Calculated properties

Crystal, Space group, Theory, Remark, Result, expt.
LuMn6Sn4Ge2, P6/mmm, DFT-r2SCAN, -, largest atom-resolved magnetic moment 3.46 μ_B; μ_0M 0.00 T; modulus of the electron spin polarization P(E_F) 0.00 %; ferromagnetic stabilization energy relative to the lowest competing magnetic order -18 meV per magnetic atom, -
orthorhombic Fe₂Mo₃O₁₂, -, r²SCAN+U+rVV10, -, largest atom-resolved magnetic moment 4.02 μ_B; μ_0M 0.00 T; ferromagnetic stabilization energy relative to the lowest competing magnetic order -8 meV per magnetic atom, "Fe2Mo3O12 (monoclinic, P21/c): ordered moment = 4.34 μB (for Fe, 2 K, average over the Fe sites, powder neutron diffraction)"
LaCo₅Ge₃, Cmcm, DFT-r2SCAN, the magnetic order is undecided, largest atom-resolved magnetic moment 1.82 μ_B; μ_0M 0.00 T; modulus of the electron spin polarization P(E_F) 0.00 %; ferromagnetic stabilization energy relative to the lowest competing magnetic order 0.0 meV per magnetic atom, -
Ca₂RuIrO₆, C2/m, DFT-r2SCAN, -, largest atom-resolved magnetic moment 1.04 μ_B; μ_0M 0.00 T; ferromagnetic stabilization energy relative to the lowest competing magnetic order -25 meV per magnetic atom, -